Simulation summary

| Crystal | Space group | Theory | Result |
|---|---|---|---|
| monoclinic Ag2PdF8 | C2/m, monoclinic | r2SCAN | c-axis hole effective mass 1.9 m_0; hole effective mass along the b axis 11 m_0 |
| monoclinic Na2InUBr8 | P2/m, monoclinic | r2SCAN+U | hole effective mass along the b axis 42 m_0 |
| C5H6AgClN4O6 | P-1 | r2SCAN+rVV10 | mh at 3° to [100] 8.0 m_0 |
| In5P3S3 | Pmm2 | r2SCAN+rVV10 | hole effective mass along a 0.57 m_0; c-axis hole effective mass 5.5 m_0 |
| rhombohedral Rb6SrBr8 | R-3, rhombohedral | r2SCAN+rVV10 | hole effective mass in the ab plane 12 m_0 |
| K3Pr2DyTe6 | C2/m | r2SCAN+rVV10 | hole effective mass along a 0.40 m_0; hole effective mass along the b axis 0.40 m_0; hole effective mass mh* normal to the (001) plane 2.1 m_0 |
| trigonal MgCdS2 | P3m1, trigonal | r2SCAN | hole effective mass in the ab plane 0.92 m_0; c-axis hole effective mass 4.6 m_0 |
| C14H20N2S2 | P-1 | r2SCAN+rVV10 | hole effective mass along a 1.4 m_0; effective mass of holes at 15° to the ac-plane normal 30 m_0 |
| monoclinic Li2Th(AsO4)2 | P21/c, monoclinic | r2SCAN | hole effective mass along the b axis 13 m_0; hole effective mass at 6 degrees from the direction perpendicular to the ab plane 16 m_0; mh at 6° to [100] 22 m_0 |
| monoclinic Ti2NiPtGe2 | Pm, monoclinic | r2SCAN | hole effective mass along the b axis 1.1 m_0; hole effective mass along a 1.5 m_0; hole effective mass mh* normal to the (001) plane 14 m_0 |
| orthorhombic SrPb2UO8 | Cmmm, orthorhombic | r2SCAN | hole effective mass along the b axis 0.45 m_0; c-axis hole effective mass 8.4 m_0; hole effective mass along a 14 m_0 |
| monoclinic Ba4Te2SeS | P2/m, monoclinic | r2SCAN+rVV10 | hole effective mass along the b axis 0.68 m_0; mh at 8° to [100] 0.77 m_0; hole effective mass at 8 degrees from the direction perpendicular to the ab plane 1.1 m_0 |
| orthorhombic Ca5Te4Se | Immm, orthorhombic | r2SCAN+rVV10 | hole effective mass along a 0.29 m_0; c-axis hole effective mass 0.78 m_0; hole effective mass along the b axis 0.81 m_0 |
| rhombohedral Sr3CdPdO6 | R-3c, rhombohedral | r2SCAN | hole effective mass in the ab plane 4.2 m_0; c-axis hole effective mass 1.2 m_0 |
| orthorhombic Ba3SiS5 | Pnma, orthorhombic | r2SCAN+rVV10 | hole effective mass along a 2.3 m_0; hole effective mass along the b axis 5.0 m_0; c-axis hole effective mass 5.7 m_0 |
| BaTeF6 | Fdd2 | r2SCAN | hole effective mass along the b axis 6.1 m_0; c-axis hole effective mass 14 m_0 |